Calculated properties

| Compound | Space group | System | Theory | Remark | Result |
|---|---|---|---|---|---|
| orthorhombic tungsten telluride | - | Mn as a dilute alloying solute | r2SCAN+rVV10 | it replaces W | heat of solution at saturation 0.90 eV; change of volume -0.1 Å³ per solute atom; solute moment 2.7 μB |
| L12 Pt₃Ag | - | Cu as a dilute alloying solute | r2SCAN | it replaces Ag | heat of solution at saturation 0.02 eV; change of volume -4.6 Å³ per solute atom |
| FeB-type titanium monosilicide | Pnma, orthorhombic | Hf as a dilute alloying solute | r2SCAN | it replaces Ti | heat of solution at saturation 0.20 eV; change of volume 4.9 Å³ per solute atom |
| Ba-Au compound BaAu₂ | P6/mmm, hexagonal | Cr as a dilute alloying solute | r2SCAN | it replaces Au | heat of solution at saturation 0.88 eV; change of volume 1.5 Å³ per solute atom; solute moment 3.9 μB |
| Co₃B (tricobalt boride) | Pnma, orthorhombic | dilute oxygen at the boron position | r2SCAN | - | heat of solution at saturation 3.66 eV; change of volume 3.2 Å³ per solute atom; solute moment 0.2 μB |
| chromium arsenide Cr₂As | P6̄2m, hexagonal | Cu as a dilute alloying solute | r2SCAN | it replaces Cr | heat of solution at saturation 0.21 eV; change of volume 0.6 Å³ per solute atom |
| Cu₃AsS₄ | P4̄3m, cubic | Ni as a dilute alloying solute | r2SCAN | it replaces As | heat of solution at saturation 0.07 eV; change of volume -10.0 Å³ per solute atom; solute moment 0.9 μB |
| Hf5C4N | Immm | dilute O solute on N's site | r2SCAN | - | heat of solution at saturation -0.04 eV; change of volume 0.7 Å³ per solute atom |
| A15 Mo₃Ge | - | In as a dilute alloying solute | r2SCAN | it replaces Ge | heat of solution at saturation 0.69 eV; change of volume 6.0 Å³ per solute atom |
| rock-salt hafnium mononitride | - | In as a dilute alloying solute | r2SCAN | it replaces Hf | heat of solution at saturation 3.86 eV; change of volume 2.6 Å³ per solute atom |
| hafnium aluminum nitride Hf₃AlN | Cmcm, orthorhombic | Bi as a dilute alloying solute | r2SCAN | it replaces Al | heat of solution at saturation 0.32 eV; change of volume 6.8 Å³ per solute atom |
| magnesium nickel rhodium boride Mg₂NiRh₅B₂ | P4/mbm, tetragonal | Ga as a dilute alloying solute | r2SCAN | it replaces Ni | heat of solution at saturation -0.16 eV; change of volume 2.8 Å³ per solute atom |
| Y-Ni-Ga compound YNiGa₂ | Cmcm, orthorhombic | V as a dilute alloying solute | r2SCAN | it replaces Ga | heat of solution at saturation 0.80 eV; change of volume 1.9 Å³ per solute atom; solute moment 1.8 μB |
| Sr₂Bi₂Ti₂OF₂ | I4/mmm, tetragonal | Cu as a dilute alloying solute | r2SCAN | it replaces O | heat of solution at saturation 0.28 eV; change of volume 20.7 Å³ per solute atom |
| Ta-W compound TaW₇ | P4/mmm, tetragonal | Si as a dilute alloying solute | r2SCAN | it replaces W | heat of solution at saturation 1.50 eV; change of volume -3.2 Å³ per solute atom |
| rock-salt titanium monocarbide | - | Cu as a dilute alloying solute | r2SCAN | it replaces C | heat of solution at saturation 2.46 eV; change of volume 9.7 Å³ per solute atom; strongest binding with a neighbouring vacancy -0.09 eV |